{"formula": "LiTi3O4", "sg": "P-31m", "xc": "DFT-r2SCAN", "remark": "the magnetic order is undecided", "maximum on-site magnetic moment [μB]": 0.38, "μ_0M_s [T]": 0.28, "abs(P(E_F)) [%]": 100, "min(E_non-FM) − E_FM [meV per magnetic atom]": 0.0}
{"formula": "Sr9Fe5WO21", "sg": "C2/m", "xc": "r2SCAN+U", "remark": "the magnetic order is undecided", "maximum on-site magnetic moment [μB]": 3.84, "μ_0M_s [T]": 0.30, "abs(P(E_F)) [%]": 100, "min(E_non-FM) − E_FM [meV per magnetic atom]": -42}
{"formula": "Ni5AlPb2", "sg": "I4/mmm", "xc": "DFT-r2SCAN", "remark": "the magnetic order is undecided", "maximum on-site magnetic moment [μB]": 0.46, "μ_0M_s [T]": 0.00, "abs(P(E_F)) [%]": 0.00, "min(E_non-FM) − E_FM [meV per magnetic atom]": -0.9}
{"formula": "Na18LiSr2Mg19RhBi19", "sg": "P1", "xc": "r2SCAN+rVV10", "remark": "the magnetic order is undecided", "maximum on-site magnetic moment [μB]": 0.08, "μ_0M_s [T]": 0.01, "abs(P(E_F)) [%]": 79}
{"formula": "CoSn", "sg": "P63/mmc", "xc": "DFT-r2SCAN", "remark": "the magnetic order is undecided", "maximum on-site magnetic moment [μB]": 1.35, "μ_0M_s [T]": 0.00, "abs(P(E_F)) [%]": 0.00, "min(E_non-FM) − E_FM [meV per magnetic atom]": -3}
{"formula": "CuMn2AlO6", "sg": "P1", "xc": "r2SCAN+U", "maximum on-site magnetic moment [μB]": 3.27, "μ_0M_s [T]": 0.24, "min(E_non-FM) − E_FM [meV per magnetic atom]": -27}
{"formula": "Hf15WO32", "sg": "P1", "xc": "DFT-r2SCAN", "remark": "the magnetic order is undecided", "maximum on-site magnetic moment [μB]": 0.89, "μ_0M_s [T]": 0.04, "min(E_non-FM) − E_FM [meV per magnetic atom]": 0.0}
{"formula": "LiPdF6", "sg": "R-3", "xc": "r2SCAN+rVV10", "maximum on-site magnetic moment [μB]": 0.33, "μ_0M_s [T]": 0.13, "min(E_non-FM) − E_FM [meV per magnetic atom]": 27}